Computed values

Q: What does DFT (r2SCAN) give for PdTe5 in No. 10?
A: The energy of formation is -0.14 eV/atom.

Task: estimate the hybrid DFT (HSE06) result for Rh2CuAl in P4/mmm (remark: doubtful: it includes the strain energy of another functional's geometry).
Answer: energy of formation -0.66 eV/atom